Simulation summary

- amorphous SiO2 with 4.1 OH/nm², FC6H4NH2 adsorbed, in-plane cell area 1.45 nm²: transition-state theory on HSE06-D3(BJ)//r2SCAN+rVV10 (remark: not checked against measurements; one patch of a glass that a learned potential made; the slab has a lower form) Arrhenius activation energy E_a,des for desorption of the intact molecule, T = 250 °C 1.12 eV, log10(k_des/s⁻¹) for molecular desorption at 150 °C 4.9, log10(k_des/s⁻¹) for molecular desorption at 250 °C 7.5, log10(k_des/s⁻¹) for molecular desorption at 350 °C 9.2, log10(k_des/s⁻¹) for molecular desorption at 450 °C 10.5